Calculated properties

NaGdTi2O6 (Pmn2_1, No. 31) by r²SCAN+U -> shear modulus 91 GPa, Young's modulus 232 GPa
Mg3PtAl3Ge2 (P-62m, No. 189) by r2SCAN meta-GGA -> shear modulus 49 GPa, Young's modulus 125 GPa
Y3Sn5 (Fdd2) by r2SCAN meta-GGA -> shear modulus 28 GPa, Young's modulus 73 GPa
Pd7B3 (P6_3mc, No. 186) by r2SCAN meta-GGA -> shear modulus 56 GPa, Young's modulus 152 GPa
Sc2PTe (R-3m) by r²SCAN+rVV10 -> shear modulus 59 GPa, Young's modulus 143 GPa
BiNiO4 (I4_1md, No. 109) by r²SCAN+U -> shear modulus 57 GPa, Young's modulus 151 GPa
Mg3Au4Zn (Im-3m) by r2SCAN meta-GGA -> shear modulus 28 GPa, Young's modulus 77 GPa
Ca3Mg7Pd4 (C2/m, No. 12) by r²SCAN+rVV10 -> shear modulus 22 GPa, Young's modulus 58 GPa